Task: estimate the LDA result for a (101̄0)-oriented surface of rhombohedral MgPb₃S₄ (R3̄m) (film 5.8 angstroms in thickness) (remark: doubtful: it includes the strain energy of another functional's geometry).
Answer: specific surface energy 0.72 J/m2

Q: What does PET-OMat-S (machine-learned potential) give for a (110)-oriented surface of tetragonal Co₄ZnGa₃ (P4/mmm) (film 8.0 angstroms in thickness)?
A: The specific surface energy is 1.52 J/m2.

Task: estimate the PBEsol result for a (001)-oriented surface of orthorhombic Ag₂In (Pnma) (film 13.2 angstroms in thickness).
Answer: specific surface energy 0.95 J/m2

Q: What does LDA give for a (100)-oriented surface of monoclinic Pb₄SnSSe₄ (C2/m) (film 12.3 angstroms in thickness) (remark: doubtful: it includes the strain energy of another functional's geometry)?
A: The specific surface energy is 0.50 J/m2.

Task: estimate the vdW-DF-cx result for a (010)-oriented surface of orthorhombic SrRh₂Ga₂ (Fddd) (film 5.2 angstroms in thickness) (remark: doubtful: it includes the strain energy of another functional's geometry).
Answer: specific surface energy 1.47 J/m2

Task: estimate the PET-OMat-S (machine-learned potential) result for a (001)-oriented surface of cubic CrAsTe (P2₁3) (film 9.4 angstroms in thickness).
Answer: specific surface energy 0.59 J/m2

Q: What does HSE06 give for a (001)-oriented surface of orthorhombic KLiCu₂Cl₄ (I222) (film 12.0 angstroms in thickness)?
A: The specific surface energy is 0.07 J/m2.

Task: estimate the PET-MAD-S 1.6 (machine-learned potential) result for a (110)-oriented surface of tetragonal Y₄AuAl₃ (P4/mmm) (film 5.0 angstroms in thickness).
Answer: specific surface energy 1.15 J/m2

Task: estimate the r2SCAN result for a (100)-oriented surface of monoclinic Ru₆Pt (C2/m) (film 8.8 angstroms in thickness) (remark: doubtful: it includes the strain energy of another functional's geometry).
Answer: specific surface energy 2.82 J/m2

Task: estimate the r2SCAN result for a (110)-oriented surface of cubic YbPdBi (F4̄3m) (film 4.7 angstroms in thickness).
Answer: specific surface energy 0.89 J/m2

Q: What does MACE-MPA-0 (machine-learned potential) give for a (100)-oriented surface of tetragonal ScZrS (P4/nmm) (film 5.4 angstroms in thickness)?
A: The specific surface energy is 1.18 J/m2.

Task: estimate the PET-OMat-S (machine-learned potential) result for a (110)-oriented surface of cubic GdCu₂In (Fm3̄m) (film 7.0 angstroms in thickness).
Answer: specific surface energy 1.05 J/m2

Q: What does HSE06 give for the (11-20) surface of Mg2SeTe (R3m) (10.9 Å film)?
A: The specific surface energy is 0.37 J/m2.

Q: What does SevenNet-l3i5 (machine-learned potential) give for a (010)-oriented surface of monoclinic Bi₂InS₄Cl (C2/m) (film 3.9 angstroms in thickness)?
A: The specific surface energy is 0.14 J/m2.

Task: estimate the PET-OMat-S (machine-learned potential) result for a (112̄0)-oriented surface of rhombohedral CsBiSTe (R3m) (film 6.5 angstroms in thickness).
Answer: specific surface energy 0.22 J/m2

Task: estimate the PET-MAD-S 1.6+D3(BJ) (machine-learned potential) result for a (112̄0)-oriented surface of trigonal CaMg₅P₄ (P3̄m1) (film 8.4 angstroms in thickness).
Answer: specific surface energy 1.20 J/m2